formula	space group	system	method	result
Hg6S4SeTe	P3m1	-1% uniaxial strain along [11-20]	LDA	energy relative to the unstrained structure 0.266 meV per atom; uniaxial tensile stress (negative in compression) -0.364 GPa
In4AlPAs4	Imm2	-	r2SCAN	V/N 26.7 Å^3/atom